Calculated properties

With PET-MAD-S 1.6 (machine-learned potential), we obtain for KAgAlF5 (Pmmm) (remark: doubtful: the cell and its end members may not have kept one structure) an alloy formation enthalpy from the P4/mmm parent compounds K2AlF5 and Ag2AlF5 of 4.192 meV/atom.